According to PBE0-D3(BJ), the gas-phase reaction ZrMe4 + H2O → ZrMe3(OH) + CH4 (remark: not checked against measurements) has a reaction enthalpy at 298 K of -179.6 kJ/mol and a reaction entropy at 298 K and 1 bar of 8 J/(mol K). At the r2SCAN+rVV10 level, a B atom (in BCl2; bonded to 2 Cl, and to Ge of the surface) of reacted BCl3 (split into BCl2 (on Ge) and Cl (on Ge)) on clean Ge(100)-p(2×2) with buckled dimers (adsorbate coverage of 0.78 per nm²) (remark: other products may be lower) shows a bond length B-Cl of 1.74 Å, a bond length B-Ge (to the surface) of 2.05 Å and a height above the adsorbate-free surface's top heavy atom of 1.5 Å. At the r2SCAN+rVV10//rev-vdW-DF2 level, the surface reaction CHNH₂_ads → CNH₂_ads + H_ads on Al₃Sc(111), Al/Sc termination (remark: the same calculation in rev-vdW-DF2 missed its lab check) shows an activation barrier from the adsorbed reactant of 1.43 eV. According to HSE06, the (Oᵢ + Oᵢ) complex in quartz (SiO₂) in P3₂21 (charge -1, spin 1/2, about C1 symmetry, nucleus: Si with 5 O at 1.63 to 2.03 Å, 2.03 Å from the atom with the most spin) (remark: the isotropic part lacks core polarization) has a principal ²⁹Si hyperfine value (smallest in size) of 2.92 MHz, a principal ²⁹Si hyperfine value (middle in size) of 5.47 MHz and a principal ²⁹Si hyperfine value (largest in size) of 5.63 MHz. According to HSE06, V_In with 2 added H near the a-HfO₂/a-In₃GaZn₂O₈ interface (3.2 angstroms inside the In₃GaZn₂O₈ (amorphous) from interface 1) (remark: one site in one model; the passivant doesn't stay bonded at the defect) has a net spin moment (charge state +1) of 0.00 μB. According to r²SCAN, a Zn atom (bonded to 4 O; 2.35 Å from the defect) at interstitial H (charge +1; as a hydroxyl; nearest metals Zn at 2.2 Å, Zn at 2.4 Å, Ga at 2.4 Å, Zn at 2.5 Å and Zn at 2.5 Å) in amorphous oxide with a metal composition of In:Ga:Zn = 1:3:2 (remark: not checked against measurements; a learned potential made the glass; without the cell's charged background, about 0.2 eV higher per unit of positive charge; with the core hole its sign may differ) has an initial-state Zn 1s binding-energy shift (relative to its element's mean in the defect-free film) of 0.19 eV and an initial-state Zn 1s binding-energy shift (relative to the same atom without the defect) of -0.09 eV. According to LAK on r2SCAN geometries, an O atom (bonded to 1 Ga and 3 Zn at 1.84 to 2.21 Å) in a-InGaZnO₄ at a low density of 5.53 g/cm³ (defect-free, melt-quenched sample 5) (remark: such values missed their lab check; a learned potential made the glass) has a quadrupole coupling C_Q of ¹⁷O of -4.26 MHz. According to ωB97M-V/SMD//B3LYP-D4 with 12 explicit outer waters plus a DLPNO-CCSD(T) correction found without them, the formation of [Pd(C₂H₈N₂)(H₂O)₂]²⁺ from [Pd(H₂O)₄]²⁺ and C₂H₈N₂ with release of 2 H₂O in aqueous solution (ligand, in any protonation state: ethylenediamine) (remark: the same calculation in ωB97M-V/SMD missed its lab check; the method's mean absolute error on like measurements is 2.3 log units; a structure keeps a stray imaginary mode) has a log10 of the binding constant at 25 °C of 27.2. At the rev-vdW-DF2 level, CH₃C(C)CH* → CH₃CC* + CH* on Al-terminated Al₃Ti(110) (remark: this method missed its lab check) shows an activation barrier from the adsorbed reactant of 1.40 eV. According to PBEsol (partly with r2SCAN force constants) + T-matrix and Boltzmann transport, Cr on B's site in zinc-blende BP in F-43m (charge +1, 2 unpaired electrons, no free-carrier scattering, 1e20 defects/cm³) (remark: the same calculation in r2SCAN missed its lab check on dopants that give free carriers; leaves out scattering by the defect's spin or reorientation; from a small supercell, whose images affect the defect strongly) has a lattice thermal conductivity at 200 K of 230 W/(m K), a lattice thermal conductivity at 400 K of 113 W/(m K) and a lattice thermal conductivity at 600 K of 81.8 W/(m K). According to PBEsol, the C–vacancy pair moving on the O sublattice in o-HfO₂ in Pca2₁ (path: the lowest for long-range travel along one line, charge -2) (remark: not checked against measurements) has a migration barrier of 2.83 eV. At the B2GP-PLYP-D3(BJ)//ωB97X-D3(BJ) level, the gas-phase dissociative ionization e⁻ + AlH2(OtBu) → AlH2⁺ + OtBu + 2 e⁻ (remark: not checked against measurements) shows a thermochemical threshold energy at 0 K of 12.12 eV. According to r²SCAN, an In atom (bonded to 6 O at 2.13 to 2.29 Å) in amorphous In2O3 (defect-free, quenched sample 1) (remark: such values missed their lab check, which had only other elements; a learned potential made the glass) has a quadrupole coupling C_Q of ¹¹⁵In of 155 MHz and a field-gradient asymmetry η of 0.40. At the r²SCAN level, Re on Zn's site in wurtzite ZnO in P63mc (remark: this charge state isn't settled) shows a distance from the Re atom to its nearest neighbour, O (charge +2) of 1.88 Å and a displacement of the Re atom from the lattice site (charge +2) of 0.31 Å. At the HSE06 level, C_O in WO₃ in P2₁/c (2-fold W-coordinated 4e site, d_avg = 1.97 Å, each μ fixed at its elemental-phase value) (remark: not converged with the cell's size; a lower state may be missing; not checked against measurements) shows a formation energy with Fermi level at valence band top (charge +5) of -9.39 eV. According to optB88-vdW//r2SCAN+rVV10, the reaction SiMe3Cl → SiMe3* + Cl* (SiMe3Cl = chlorotrimethylsilane) on OH-terminated amorphous Al₂O₃ (7.2 OH nm⁻²) (1.11 nm² surface unit cell) (remark: r2SCAN+rVV10 missed its lab check on barriers; one patch of a glass that a learned potential made; the slab has a lower form) has an activation barrier (from the adsorbed state) of 1.16 eV and a transition-state energy (relative to the separated reactants) of 0.30 eV. According to HSE06+rVV10 on r2SCAN+rVV10 geometries, one Cu atom on free-standing graphene with a 21.8° tilt boundary of pentagons and heptagons (remark: the same calculation in r2SCAN+rVV10 missed its lab check) has a binding energy (at its deepest site, against the free atom, positive if bound) of 0.54 eV, an energy relative to the free atom (at the transition state for passing through) of 5.18 eV, an energy relative to an adatom on the pristine sheet (at its deepest site) of -0.29 eV and an energy relative to an adatom on the pristine sheet (at the transition state for passing through) of 5.43 eV. According to r2SCAN + Landauer transport, the Ta-terminated rock-salt TaN(111) / Al-terminated θ-CuAl2(110) junction (stack given from the bottom upwards, 7:3 matched surface cells, coherency strain up to 1.6%, azimuthal misorientation 17° between successive crystals' close-packed rows) (remark: this method missed its lab check on sharp joins of pure metals; an idealized interface; may not be converged; a lower structure may exist) has a specific resistance of 2.57 fΩ m², a mean electron reflection probability (incident from the lower TaN) of 82.5 %, a mean electron reflection probability (incident from the upper CuAl2) of 67.3 % and a Landauer conductance per area of 0.2916 ×10¹⁵ S/m². At the transition-state theory on r2SCAN+rVV10 level, one He atom in ZrSiO₄ glass (at the bottleneck of one simulation cell, within a ring of 5 Zr, 4 Si and 9 O, centered 2.05 Å from the nearest atom of the unperturbed glass, shortest contact He···O 2.22 Å) (remark: this method missed its lab check on average over such films; a learned potential made the glass; uncertain by an order of magnitude or more; a real film may be far more permeable) shows a log10 of the permeability in mol/(m s Pa) (that cell's, dilute gas, 25 °C) of -21.8, a log10 of the permeability in mol/(m s Pa) (that cell's, dilute gas, 200 °C) of -18.6, a log10 of the permeability in mol/(m s Pa) (that cell's, dilute gas, 400 °C) of -17.0 and a log10 of the permeability in mol/(m s Pa) (that cell's, dilute gas, 900 °C) of -15.4. At the r2SCAN+rVV10//rev-vdW-DF2 level, CH2CNHCH adsorbed on Rh(111) (remark: the same calculation in rev-vdW-DF2 missed its lab check; the slab's lower magnetic state isn't used) shows a formation energy (against CH4(g), NH3(g) and H2(g)) of 3.42 eV. At the HISS + transition-state theory with a kT/h prefactor level, a Si dangling bond (backed by two Si and one Ge, a model of the Pb1 centre) near the interface of SiO2 on Si0.75Ge0.25(001) strained to Si (1.0 Å into the Si0.75Ge0.25 from interface 1, total charge 0, reaction: Si-H + H2O → Si-OH + H2) (remark: one path at one site in one model; the products have a lower arrangement; not checked against measurements) shows a log10 of the zero-point-corrected reverse rate per second (at 125 °C) of -7.9 and a log10 of the zero-point-corrected reverse rate per second (at 400 °C) of 0.8. According to PBEsol on r2SCAN geometries, one impact of a neutral 25 eV F atom on pristine tungsten (110) surface (arriving at 90° to the surface plane, directed at a point 0.1 Å from the highest tungsten atom, line of approach 0.10 Å from top W and 1.48 Å from W 2.1 Å down from the top, target at 0 K, as the force on the impinging particle reaches its maximum) (remark: not checked against measurements; the pseudopotentials make the closest collision's repulsion too high; one trajectory, not a mean) has a potential energy (relative to the slab at rest and the projectile far away) of 22.23 eV. According to rev-vdW-DF2 on r2SCAN+rVV10 geometries, one Ta atom on free-standing 1H-MoS₂ single layer with one column of S (upper and lower) substituted by O (remark: the same calculation in r2SCAN+rVV10 missed its lab check; a lower state that displaces an atom of the sheet isn't counted) has a binding energy (at its deepest site, against the free atom, positive if bound) of 5.41 eV and an energy relative to an adatom on the pristine sheet (at its deepest site) of -2.24 eV. At the rev-vdW-DF2 level, the band of the scissor of SiH2 bonded to Cl and Sn (one mode per cell) at the reacting site after the step SiH2Cl2(g) → SiH2Cl* + Cl* (at the two atoms of one dimer (bare Si and bare Sn)) on otherwise H-covered Si(001)-2×1 (2.4 nm² cell) (remark: not checked against measurements; the product may have lower forms) shows an infrared intensity (per cell, field normal to the surface) of 21 km/mol. According to PBEsol + Boltzmann transport with a constant relaxation time, InCd₃ in Pm3̄m (crystal structure from r2SCAN) (remark: the same calculation in r2SCAN missed its lab check on Hall coefficients for a constant mean free path; the lattice has imaginary phonons at 295 K in one or more functionals) has an ordinary weak-field Hall coefficient at 295 K (negative if electron-like) of -0.683 ×10⁻¹⁰ m³/C. At the r²SCAN level, an O atom (bonded to 3 In and 1 Zn; 3.51 Å from the defect) at interstitial H (charge +1; as a hydroxyl; nearest metals Zn at 2.6 Å, In at 2.7 Å, Zn at 2.8 Å, In at 2.9 Å and In at 3.2 Å) in amorphous In-Zn oxide (In:Zn = 5:1) (remark: not checked against measurements; a learned potential made the glass; without the cell's charged background, about 0.2 eV higher per unit of positive charge; with the core hole its sign may differ) shows an initial-state O 1s binding-energy shift (relative to its element's mean in the defect-free film) of 0.47 eV and an initial-state O 1s binding-energy shift (relative to the same atom without the defect) of 0.29 eV. At the r²SCAN level, an O atom (bonded to 3 Ga; 3.15 Å from the defect) at an O vacancy (charge 0; the missing O was bonded to 3 Ga; nearest metals Ga at 1.7 Å, Ga at 1.9 Å, Ga at 3.1 Å, Ga at 3.2 Å and Ga at 3.7 Å) in Ga₂O₃ in the amorphous phase (remark: not checked against measurements; a learned potential made the glass; includes a lasting rearrangement of the glass; with the core hole its sign may differ) shows an initial-state O 1s binding-energy shift (relative to its element's mean in the defect-free film) of 1.02 eV and an initial-state O 1s binding-energy shift (relative to the same atom without the defect) of 0.11 eV. According to r2SCAN-D4//PBE0-D3(BJ), the gas-phase reaction Te(OiPr)2 + NH3 → Te(NH2)(OiPr) + iPrOH (remark: not checked against measurements; the barrier from the reactants' complex may be much higher) has an activation enthalpy at 298 K (one step, from separated reactants) of 64.7 kJ/mol. At the HSE06 on r2SCAN+rVV10 geometries level, polar orthorhombic HfO₂ (space group Pca2_1) with 6.25% of the cations replaced by Ca and 6.25% by Mo (stress-free, one SQS (Hf₂₈Ca₂Mo₂O₆₄), homogeneous switching, polar layers become spacers and spacers become polar) (remark: another path to the same state is lower) shows a computed band gap (at the transition state) of 3.58 eV. At the ωB97M-V//r2SCAN+rVV10 level, the reaction Si3H8(g) + H* → SiH3* + Si2H6(g) (exchange with a surface group; the molecule's Si atom gives one of its own H atoms to the leaving group, and takes the surface's) at a surface Ge atom next to Ge on hydrogen-passivated silicon (001) surface with 2×1 periodicity (surface cell area 2.36 nm²) (remark: not checked against measurements) shows an adsorption energy before reaction (negative if bound) of -0.61 eV, a reaction energy (from the separated reactants to the separated products) of -0.41 eV, a reaction energy (from the separated reactants to the adsorbed products, before desorption) of -0.75 eV and a desorption energy of the gaseous product of 0.33 eV. At the harmonic transition-state theory on rev-vdW-DF2 level, the elementary step cyclo[CH₂CH₂CH₂CHCH]_ads → cyclo[CH₂CH₂CHCHCH]_ads + H_ads at the Al-terminated RuAl(100) surface (remark: this method missed its lab check on barriers) shows a log10 of the forward rate constant in s⁻¹ (200 °C) of 4.8, a log10 of the forward rate constant in s⁻¹ (300 °C) of 6.2, a log10 of the forward rate constant in s⁻¹ (400 °C) of 7.3, a log10 of the backward rate constant in s⁻¹ (300 °C, per site at unit coverages) of 6.8 and a log10 of the reaction probability per collision from the gas (300 °C) of -2.6. According to optB88-vdW on rev-vdW-DF2 geometries, an ordered monolayer of the sulfonic acid C4H10O3S (R-SO3H → RSO3* + ½ H2, R = butyl) on bare Co(0001) (3.81 molecules per nm², 1 per cell) (remark: not checked against measurements) has a reaction energy per molecule (from the uncoated surface and the gas, negative if favourable) of -1.76 eV.